First-principles data

Crystal & Space group & Case & Method & Remark & Result \\
\hline
AlBaPd₂ & P6₃/mmc, no. 194 & - & DFT (PBEsol) & - & electronic density of states near the Fermi level (within about 0.2 eV) 0.480 states/eV per atom; modulus of rigidity (Hill average) 21.97 GPa; modulus of elasticity (Hill average) 58.58 GPa; elastic stiffness constant C11 106.6 GPa; elastic stiffness constant C12 52.28 GPa; elastic stiffness constant C13 34.15 GPa \\
Ni₇Zn & Fm3̄m, no. 225 & - & PBEsol+SOC & - & electronic density of states near the Fermi level (within about 0.2 eV) 1.267 states/eV per atom; largest atomic spin magnetic moment 0.472 Bohr magnetons; maximum absolute site-resolved orbital moment m_orb 0.039 Bohr magnetons \\
AlC₄Hf₂Zr & Pmmm, no. 47 & - & HSE06 hybrid DFT & - & electronic density of states near the Fermi level (within about 0.2 eV) 0.294 states/eV per atom \\
CrAg3Te4 & P-43m & - & DFT (PBEsol) & - & electronic density of states near the Fermi level (within about 0.2 eV) 0.448 states/eV per atom; degree of spin polarisation around E_F 58.49 %; modulus of rigidity (Hill average) 5.59 GPa; modulus of elasticity (Hill average) 15.29 GPa; elastic stiffness constant C11 30.19 GPa; elastic stiffness constant C12 13.95 GPa \\
ZrMoS4 & Cm & - & DFT-LDA & - & electronic density of states near the Fermi level (within about 0.2 eV) 0.609 states/eV per atom \\
Au3Cu & Cmmm & - & r²SCAN+D3(BJ)-ATM+SOC & - & electronic density of states near the Fermi level (within about 0.2 eV) 0.288 states/eV per atom; average Fermi velocity 10.82 10⁵ m/s \\
IIn₃STe & P3m1, no. 156 & cell parameters taken from In₃TeSeS & rev-vdW-DF2 & doubtful & electronic density of states near the Fermi level (within about 0.2 eV) 0.441 states/eV per atom \\
MgPt2Ga & I4/mmm & - & r2SCAN meta-GGA & - & electronic density of states near the Fermi level (within about 0.2 eV) 0.200 states/eV per atom; average Fermi velocity 11.46 10⁵ m/s; free-carrier plasma energy averaged over all directions 7.041 eV; in-plane Drude plasma frequency 5.431 eV; ω_p ∥ c 9.473 eV; (ρλ)_avg over directions 12.08 10⁻¹⁶ Ω m² \\
AgTlSe2 & R-3m & - & PBEsol+D3(BJ) & - & electronic density of states near the Fermi level (within about 0.2 eV) 0.587 states/eV per atom; average Fermi velocity 5.935 10⁵ m/s \\
Ag₂Co₃Ru₃ & P3m1, no. 156 & cell parameters taken from Co₃Ag₂Cu₃ & HSE12s & - & electronic density of states near the Fermi level (within about 0.2 eV) 0.432 states/eV per atom; degree of spin polarisation around E_F -31.55 %; largest atomic spin magnetic moment 2.530 Bohr magnetons \\
Ga₃Ti₄ & P6/mmm, no. 191 & - & SCAN & - & electronic density of states near the Fermi level (within about 0.2 eV) 0.386 states/eV per atom \\
HTi₂ & C2/m, no. 12 & - & HSE06 hybrid DFT & - & electronic density of states near the Fermi level (within about 0.2 eV) 0.730 states/eV per atom; average Fermi velocity 4.764 10⁵ m/s \\
Ru4C2SSe & P-6m2 & - & DFT-LDA & - & electronic density of states near the Fermi level (within about 0.2 eV) 0.697 states/eV per atom \\
IrLa & P6₃/mmc, no. 194 & - & r2SCAN meta-GGA & - & electronic density of states near the Fermi level (within about 0.2 eV) 0.350 states/eV per atom; average Fermi velocity 4.873 10⁵ m/s; free-carrier plasma energy averaged over all directions 3.273 eV; in-plane Drude plasma frequency 3.149 eV; ω_p ∥ c 3.508 eV; (ρλ)_avg over directions 26.83 10⁻¹⁶ Ω m² \\
CaCu4As2 & R-3m & - & r2SCAN meta-GGA & - & electronic density of states near the Fermi level (within about 0.2 eV) 0.189 states/eV per atom \\
Al₂CuGaLa & I4mm, no. 107 & (001)-plane biaxial strain: +3% & HSE06 hybrid DFT & - & electronic density of states near the Fermi level (within about 0.2 eV) 0.254 states/eV per atom; strain energy 15.35 meV/atom; mean in-plane stress σ_∥ (positive = tensile) 3.900 GPa \\
LaMoN₂ & P4/mmm, no. 123 & - & TM & - & electronic density of states near the Fermi level (within about 0.2 eV) 0.337 states/eV per atom; average Fermi velocity 6.500 10⁵ m/s \\
LaMgNi₂P₂ & P3̄m1, no. 164 & - & r2SCAN meta-GGA & - & electronic density of states near the Fermi level (within about 0.2 eV) 0.478 states/eV per atom \\
Pb₂S₂Se₂Ti & Fmm2, no. 42 & cell parameters taken from Cd₂TiSe₂S₂ & HISS & - & electronic density of states near the Fermi level (within about 0.2 eV) 0.049 states/eV per atom \\
Cr₂NTa & Cmmm, no. 65 & - & r²SCAN+rVV10 & - & electronic density of states near the Fermi level (within about 0.2 eV) 0.666 states/eV per atom; average Fermi velocity 3.331 10⁵ m/s \\
Nb2AlC & R3m & on the lattice of Nb2GaC & rSCAN & - & electronic density of states near the Fermi level (within about 0.2 eV) 0.370 states/eV per atom; average Fermi velocity 5.077 10⁵ m/s \\
RuTa₂W₂ & I4/mmm, no. 139 & - & DFT (PBEsol) & - & electronic density of states near the Fermi level (within about 0.2 eV) 0.751 states/eV per atom; modulus of rigidity (Hill average) 103.8 GPa; modulus of elasticity (Hill average) 277.3 GPa; elastic stiffness constant C11 394.8 GPa; elastic stiffness constant C12 256.9 GPa; elastic stiffness constant C13 200.3 GPa \\
NaVNiAs2 & I-4m2 & - & PBEsol+SOC & - & electronic density of states near the Fermi level (within about 0.2 eV) 0.489 states/eV per atom \\
ZnZr₃ & Pmmm, no. 47 & - & optB86b-vdW & - & electronic density of states near the Fermi level (within about 0.2 eV) 0.990 states/eV per atom \\